First-principles data

crystal, symmetry, case, method, remark, result, expt.
Nb3WMo2, -, "(010) slab, about 8 Å thick ({100} on the underlying tetragonal axes)", HISS, -, calculated E_gap 0.00 eV, -
In6PAs5, "R3, No. 146", "V_As^× (site 1 of 3), 24-atom cell, from the pure elements", LDA, doubtful: it includes the strain energy of another functional's geometry, E_f 2.67 eV, -
Rb2PoBr6, Fm-3m, "(111) surface, 18.7 Å film", TASK, -, calculated minimum vertical band gap 3.712 eV, -
A15 Mo3Ge, -, "Nb_Ge, 1 in 8", r²SCAN+SOC, -, density of electronic states g(E) within roughly 0.4 eV on either side of the Fermi level 0.533 states/eV per atom, -
NiPd3Ge4, "Cc, No. 9", -, MACE-MPA-0 (machine-learned potential), -, bulk modulus K 116 GPa, -
Ti3Pd3Ge2Si, "P-62m, No. 189", -, PET-OMat-S (machine-learned potential), -, Hill shear modulus 65.79 GPa; Young's modulus E in the Hill approximation 172.6 GPa; elastic stiffness coefficient c11 239.0 GPa; elastic stiffness coefficient c12 112.0 GPa; elastic stiffness coefficient c13 119.3 GPa; elastic stiffness coefficient c33 197.2 GPa, -
Y3Pt12Sn, "P4/mmm, No. 123", "O_i^×, 32-atom cell", LDA, -, density of electronic states g(E) within roughly 0.4 eV on either side of the Fermi level 0.562 states/eV per atom, -
wurtz-stannite Cu2ZnSiS4, -, "Ta_Zn, 1 in 4", GW (G₀W₀@r²SCAN), -, calculated widest DOS gap near the Fermi level EF 0.929 eV; calculated highest occupied to lowest unoccupied eigenvalue gap 0.724 eV, "undoped Cu2ZnSiS4 (wurtz-stannite, Pmn21): band gap = 3.1 eV (indirect, E parallel to c, extrapolated to 0 K)"
Sr4Au4BiSb, "P4/m, No. 83", -, HSEsol+SOC, -, density of electronic states g(E) within roughly 0.4 eV on either side of the Fermi level 0.411 states/eV per atom, -
Zr5N5O2, "C2/m, No. 12", "V_Zr^× (next to 4 N and 2 O), 36-atom cell", r2SCAN, "doubtful: the average over energy may be far from the value at the Fermi level itself, and can even change the other way", density of electronic states g(E) within roughly 0.4 eV on either side of the Fermi level 0.146 states/eV per atom, -
Pd5Al6, "C2/m, No. 12", -, r²SCAN+rVV10, -, calculated E_gap 0.00 eV, -
KMnSbI6, "P312, No. 149", -, LDA, doubtful: it includes the strain energy of another functional's geometry, heat of formation -0.91 eV atom⁻¹, -
HfZr5FeAs2, "Amm2, No. 38", -, r2SCAN, -, density of electronic states g(E) within roughly 0.4 eV on either side of the Fermi level 0.812 states/eV per atom; mixing energy relative to Zr6FeAs2 and Hf6FeAs2 in the P-62m structure 13.30 meV per atom, -
HfTa2Nb2, "R-3m, No. 166", "V_Nb^×, 35-atom cell, from the pure elements", PBEsol, -, E_f 2.01 eV, -
Sr2CuOsO6, "I4/m, No. 87", -, r2SCAN, doubtful, density of electronic states g(E) within roughly 0.2 eV on either side of the Fermi level 0.330 states/eV per atom; spin polarization ratio near the Fermi energy 69.33 %, -
ScNiP(0 0 1) slab, "Pnma, No. 62", 14.0 Å film, r2SCAN, -, surface energy σ 2.06 J m-2, -